First-principles data

With DFT-PBEsol, we obtain for Mn at the coincidence interface of Rh(111) with N-terminated WC-type TaN(0001) (one solute atom per 1.00 nm², matched at 16:13 surface cells, rotated by 13.9°, TaN strained by 1.5% and 1.5%) (remark: the same calculation in r2SCAN missed its lab check; an idealized interface, with no sites tried inside the TaN; the fracture surfaces are metastable) a ΔW_sep per solute atom (Rice-Wang), solute on the Rh fracture surface, negative for embrittlement of 0.54 eV.
Calculations on one Li adatom on free-standing monolayer 1H-MoS₂ with two S vacancies, one per face at the closest possible separation, under 6% biaxial tensile strain (adsorbed state, 79-atom supercell of the sheet) with r²SCAN+rVV10 yield a HOMO energy relative to the vacuum level on the atom's side of -5.46 eV and a LUMO energy relative to the vacuum level on the atom's side of -5.00 eV.
Calculations on the ligand transfer F* + AlCl(CH3)2 → Cl* + AlF(CH3)2, which hands Cl to the added Al atom (originally bonded to 5 F; already with 1 Cl in place of as many F) on α-AlF₃(011̄2) with a single AlF₃ ad-unit (surface unit cell of 1.92 nm²) with ωB97M-V//r²SCAN+rVV10 (remark: r2SCAN+rVV10 missed its lab check on barriers; a higher saddle may lie on the way; a lower path may exist; the saddle covers only part of the step) yield an energy barrier from the adsorbed state of 2.68 eV, a TS energy relative to separated reactants of 0.52 eV, a reverse barrier from the adsorbed products of 2.96 eV and an overall activation barrier including product desorption (maximum energy increase from any state to a subsequent one) of 2.73 eV.
With DFT-HSE06, we obtain for an osmium substitutional on silicon (Os_Si) in beta-Si₃N₄ [P6₃/m] (charge +2, spin 1, about Cs symmetry, nucleus: Si with 4 N at 1.70 to 1.78 Å, 2.96 Å from the atom with the most spin) (remark: the ground state is unsure; the isotropic part lacks core polarization) a ²⁹Si principal hyperfine coupling constant (smallest in magnitude) of -12.3 MHz, a ²⁹Si hyperfine parameter A_2 (principal values ordered by magnitude) of -12.6 MHz and a largest-magnitude principal value of the ²⁹Si hyperfine tensor of -16.6 MHz.
Calculations on the band of the Si-N stretch of N bonded to two C and Si (mixed with the N-C stretch of CH3 bonded to N; N-C stretch of CH2 bonded to C and N; one mode per cell) at the reacting site after the step Si-H* + Hf(NEtMe)4 → Si-NEtMe* + HfH(NEtMe)3 on Si(100)-(2×1) with the dangling bond of each dimer atom saturated by H (1.2 nm² supercell) with r²SCAN+rVV10 (remark: not checked against measurements; the product may have lower forms) yield an IR intensity per cell from the dynamic dipole normal to the surface of 6.0 km/mol.
With r²SCAN ΔSCF on r²SCAN+rVV10 geometries, we obtain for a Cl atom (bonded to Hf, and to Cu of the surface; one of 4 alike) of intact adsorbed HfCl4 on bare Cu(100) slab (coverage 0.99 × 10¹⁴ cm⁻²) (remark: not checked against measurements) a ΔBE(Cl 2p3/2) vs. Cl bonded to Hf in HfCl₄(g) (adsorbate-free surface work function Φ added) of -2.80 eV, a Cl 2p3/2 BE shift, initial-state part (adsorbate-free surface WF added, reference: Cl bonded to Hf in gas-phase HfCl₄) of -0.34 eV and an electronic relaxation part of the work-function-corrected chlorine 2p3/2 XPS shift vs. Cl attached to Hf in HfCl₄ vapour (Φ of the adsorbate-free surface added) of -2.46 eV.
Calculations on BH₂ adsorbed on Ru(0001) precovered with 1.3 hfac per nm² (1.59 nm² cell, hfac: hexafluoroacetylacetonate) with rev-vdW-DF2 yield a d(B_ads–Ru_surf), shortest of 2.07 angstrom, a d(H_ads–Ru_surf), shortest of 1.85 angstrom and a longest boron-hydrogen bond length in the adsorbate of 1.32 angstrom.
With PBEsol ΔSCF on r²SCAN+rVV10 geometries, we obtain for a surface O atom (bonded to Si, and to Al of the adsorbate; 0.6 Å below the adsorbate-free surface's top heavy atom; one of 2 alike) beside the adsorbed product of the step O-H* + O-AlBr2* → (O)2AlBr* + HBr (earlier: AlBr3 monomer binds at O-H and loses Br as HBr) on a-SiO₂ (4.1 OH/nm²) (coverage 0.69 × 10¹⁴ cm⁻²) (remark: its lab check passed, but had no case like this; one small patch, and a learned potential made the glass; the surface is metastable, as it has a lower form; the product may have lower forms) an O 1s binding energy (referenced to the vacuum level of the adsorbate-free surface, calibrated to one measured line) of 537.10 eV and a XPS chemical shift of O 1s from the substrate component of -1.06 eV.
Calculations on the vacancy-nitrogen pair (V_Al–Nᵢ) in Al₃Pd₂ [P3̄m1] (vacant Al 1a site) with DFT-r2SCAN (remark: only metastable, as the same atoms are lower as a pair) yield a ΔV_rel, 180-site supercell of 4.3 Å3, a d_min(defect–Al) of 1.83 angstrom, a separation between the N defect and the vacancy center of 2.46 angstrom and a Bader net charge of the nitrogen atom forming the defect of -2.16 e.
Calculations on an O vacancy near the Al₂O₃/As-terminated GaAs(001) interface (5.9 Å into the amorphous Al2O3 from interface 1, the upper As-terminated (001) face of GaAs against Al2O3, total charge +1, reaction: H in the O vacancy → the vacancy + H on a nearby anion) with HSE06 + transition-state theory with a kT/h prefactor (remark: one path at one site in one model; may include a change elsewhere in the stack; the products have a lower arrangement; not checked against measurements) yield a log10 of the ZPE-corrected reverse rate constant in s⁻¹ at 125 °C of 3.1 and a log10 of the ZPE-corrected reverse rate constant in s⁻¹ at 400 °C of 7.4.
With DFT-r2SCAN, we obtain for the nitrogen-gallium pair (N_C–Ga_Si) in 4H-SiC (4H, q = 0, Si site (4 × C at 1.89–1.90 Å) + C site (4 × Si at 1.88–1.90 Å)) an average partial charge from Bader analysis of 3 silicon atoms 2.4 Å away from the defect center of 2.83 e, an average partial charge from Bader analysis of 3 carbon atoms 2.5 Å away from the defect center of -2.54 e, an average partial charge from Bader analysis of 2 carbon atoms 3.2 Å away from the defect center of -2.77 e, an average partial charge from Bader analysis of 2 silicon atoms 3.2 Å away from the defect center of 2.78 e, an average partial charge from Bader analysis of 3 carbon atoms 3.8 Å away from the defect center of -2.78 e and an average partial charge from Bader analysis of 3 silicon atoms 3.9 Å away from the defect center of 2.78 e.
Calculations on the lanthanum-lanthanum pair (La_Al–La_Al) in corundum (Al₂O₃) (charge +1, spin 1/2, about C1 symmetry, nucleus: Al with 6 O at 1.85 to 1.99 Å, 1.87 Å from the atom with the most spin) with DFT-HSE06 (remark: the isotropic part lacks core polarization) yield an isotropic hyperfine parameter a for ²⁷Al of -11.1 MHz and a b(²⁷Al) = (A_∥ − A_iso)/2 of 0.70 MHz.
Calculations on the yttrium-magnesium pair (Y_Zr–Mg_Zr) in monoclinic ZrO₂ [P2₁/c] (charge 0, spin 1/2, about C1 symmetry, nucleus: O with 1 O at 1.32 Å, 1 Zr at 2.28 Å and 1 Y at 2.40 Å, 1.32 Å from the atom with the most spin) with r²SCAN on HSE06 geometries (remark: in a test radical the isotropic part was over 25% off the all-electron value) yield an a_iso(¹⁷O) of -57.1 MHz and an anisotropic ¹⁷O hyperfine coupling constant b (A∥ = a + 2b) of -68.4 MHz.
Calculations on an ordered monolayer of the thiol C6HF5S (R-SH → RS* + ½ H2, R = pentafluorophenyl) on bare Ta(110) (3.26 molecules per nm², 2 per cell) with rev-vdW-DF2 (remark: a ring has leant over, and binds through its carbons) yield an average number of bonds formed with the substrate of 9.5 per molecule, an average C–Ta bond length (molecule–surface) of 2.40 angstrom, a d(F_mol–Ta_surf) of 2.24 angstrom and an average S–Ta bond length (molecule–surface) of 2.57 angstrom.
With rev-vdW-DF2, we obtain for the decomposition of adsorbed cyclic CH(O)CHCHCHCH to adsorbed cyclopentadienyl and adsorbed atomic oxygen on the (100) surface of iridium an oxygen-carbon distance in the activated complex (bond being broken) of 1.92 angstrom, an abs(ν_imag) at the TS, rigid slab of 376 1/cm, a net charge on the adsorbate at the saddle point (Bader partitioning) of -0.74 e and a zero-point vibrational energy correction to the forward reaction barrier of -0.09 eV.
Calculations on the gas-phase dissociation MoCl5(OSiMe3) → MoCl5 + OSiMe3 with B2GP-PLYP-D3(BJ)//ωB97X-D3(BJ) (remark: not checked against measurements) yield a bond dissociation energy at 0 K of 3.03 eV.